r2SCAN run on amorphous In-Ga-Zn oxide (In:Ga:Zn = 2:3:1), O atom (neighbours In at 2.08 Å (which has 5 O), In at 2.08 Å (6 O), Zn at 2.15 Å (5 O), In at 2.50 Å (5 O); 3.76 Å from the defect) at an O vacancy (charge 0; the missing O was bonded to 3 In and 1 Ga; nearest metals In at 1.7 Å, In at 2.3 Å, Ga at 2.5 Å, Ga at 2.8 Å and In at 2.8 Å) (remark: such values missed their lab check; a learned potential made the glass) finished: oxygen-17 quadrupolar coupling C_Q = 3.28 MHz, quadrupolar asymmetry = 0.73